Computed values

ScGe₂SbTe₅ (space group P3m1), at 6 GPa / rev-vdW-DF2 / volume change: -10.16 %
Sr2HfZrO6 (space group P4/mmm), at 10 GPa / DFT (PBEsol) / volume change: -5.108 %
MoReS₃Te (space group P3m1), at 1 GPa / PBE+D3(BJ) / volume change: -2.039 %
TiZr₃O₈ (space group I4/mmm), at 6 GPa / r2SCAN meta-GGA / volume change: -2.194 %
CdHgZn₂S₄ (space group P3m1), at 2 GPa / DFT (PBE) / volume change: -3.177 %
DyNbS₄ (space group I4̄m2), at 3 GPa / DFT (PBEsol) / volume change: -6.390 %
ilmenite-type MnGeO₃ (space group R3̄), at 10 GPa / r2SCAN meta-GGA / volume change: -4.744 %
MoReSe4 (space group P-6m2), at 6 GPa / rev-vdW-DF2 / volume change: -9.242 %
Sn₂STe (space group P4/mmm), at 2 GPa / DFT (PBE) / volume change: -4.232 %
NbTi2W3N6 (space group P3m1), at 7.5 GPa / r2SCAN meta-GGA / volume change: -2.061 %
SiO2 (space group P6322), at 2 GPa / DFT (PBE) / volume change: -5.449 %
LaSbSc2O6 (space group R32), at 16 GPa / r2SCAN meta-GGA / volume change: -8.231 %